Calculated properties

1. TaTiSe in P4/nmm, tetragonal: vdW-DF-cx mass density 9.51 g/cc, formation energy ΔEcp relative to the most competing phases 42 meV per atom, DOS(EF) 0.58 per eV per atom
2. Zr2Ba3O7 in I4/mmm, tetragonal: SCAN mass density 6.09 g/cc